First-principles data

formula	symmetry	system	method	remark	result
(-111) facet of monoclinic HfO2 hydroxylated to 2.3 terminal and 2.3 bridging OH sites per nm²	-	band of the antisymmetric C-H stretch of CH3 bonded to C (3 modes per cell) at the reacting site after the step O-H* + GaEt3 → O-GaEt2* + C2H6, 1.3 nm² per periodic cell	DFT (PBEsol)	not checked against measurements; the product may have lower forms; rough, from few k-points	infrared intensity (per cell, summed over both in-plane directions) 63 km/mol
amorphous oxide of In and Ga in the atomic ratio 1:2	-	Ga atom (bonded to 4 O at 1.81 to 1.88 Å), pristine structure from quench run 6	r2SCAN meta-GGA	such values missed their lab check; a learned potential made the glass	quadrupole coupling C_Q of ⁷¹Ga 25.1 MHz; field-gradient asymmetry η 0.11
GaN(10-10) surface with every top-layer Ga capped by one NH2 and every top-layer N capped by one H	-	reaction NH2* + N2H4 → NHNH2* + NH3 (surface group's replacement), in-plane supercell area 0.99 nm²	r2SCAN+rVV10	-	length of the new Ga-N bond in the product 1.89 Å
calcium grain-boundary diffusion along the CSL Σ5 (310)[001] symmetric tilt boundary in face-centred cubic rhodium	-	-	DFT (PBEsol)	the same calculation in r2SCAN missed its lab check	segregation energy from its most stable site in bulk Rh (negative if bound) -1.81 eV
rutile tin(IV) oxide	-	complex formed by a gallium dopant on a tin site and a hydrogen interstitial, charge +1, spin 1/2, about C1 symmetry, nucleus: Ga with 6 O at 1.88 to 2.25 Å, part of the defect, 2.25 Å from the atom with the most spin	PBEsol on HSE06 geometries	-	quadrupole coupling eQVzz/h of ⁶⁹Ga 17.2 MHz; net spin on the atom (in its Voronoi cell) -0.004 electrons
alpha-quartz silicon(IV) oxide	-	complex formed by a germanium dopant on a silicon site and a sodium interstitial, charge 0, spin 1/2, about C1 symmetry, nucleus: Ge with 4 O at 1.82 to 1.91 Å, part of the defect and with the most spin	PBEsol on HSE06 geometries	this charge is never the stable one	quadrupole coupling eQVzz/h of ⁷³Ge -40.4 MHz; net spin on the atom (in its Voronoi cell) 0.471 electrons
a 4-atom Cu cluster on TiN(111), with a full layer of NH in the places of the next N	-	unreacted with the surface	DFT (PBEsol)	the same calculation in r2SCAN+rVV10 missed its lab check; rests on an intact structure that is metastable against reacting with the surface; an idealized termination	energy of the heaped or upright form less the flat-lying form -0.84 eV
hafnium zirconate (HfZrO4)	Pc	silver dopant on a hafnium site, polar orthorhombic phase, Hf and Zr in alternate (001) planes, charge +1, spin 1, about C1 symmetry, nucleus: Zr with 7 O at 2.02 to 2.26 Å, 4.37 Å from the atom with the most spin	HSE06 hybrid DFT	hardly checked against measurements for such a metal; a lower, rearranged state exists; the isotropic part is numerically unsure by about 3 MHz; the isotropic part lacks core polarization	isotropic ⁹¹Zr hyperfine coupling a 6.67 MHz
amorphous oxide of In and Ga in the atomic ratio 1:1	-	O atom (bonded to 1 In and 2 Ga at 1.85 to 2.18 Å), pristine structure from quench run 7	HSE06 on r2SCAN geometries	such values missed their lab check; a learned potential made the glass; the sign means little, as η is near 1	quadrupole coupling C_Q of ¹⁷O 2.63 MHz
hydroxylated α-Al2O3(0001) (15.3 bridging OH/nm²)	-	ordered monolayer of the aminosilane C10H12F5NSi (O-H* + R-SiMe2(NMe2) → O-SiMe2R* + HNMe2, R = pentafluorophenyl)	rev-vdW-DF2	this kind of calculation missed its lab check; at one density or more, includes a rearrangement of the surface	packing density with the lowest energy per molecule (out of 2.04, 2.56 and 3.41) 2.04 molecules/nm²
WCl5 on pristine hexagonal wurtzite ZnO(10-10)	-	0.75 intact molecules per nm²	r2SCAN+rVV10	a bond of the surface opens	deformation energy of the surface 4.74 eV; deformation energy of the adsorbate 4.59 eV; interaction energy of the deformed adsorbate and surface -13.10 eV; nonlocal dispersion term of the adsorption energy -0.68 eV; zero-point energy change on adsorption 0.04 eV; highest harmonic wavenumber of the adsorbate 391 cm-1
rhenium (Re)	P63/mmc	Cr solute atom at an Re lattice site near the I2 SF on (0001)	r2SCAN meta-GGA	-	Bader charge of Cr (on the site nearest the fault plane) 0.74 e; distance from Cr to its nearest atom (on the site nearest the fault plane) 2.715 Å; Bader charge of Cr (far from the fault) 0.75 e; distance from Cr to its nearest atom (far from the fault) 2.728 Å; relaxation volume (far from the fault) -1.4 Å³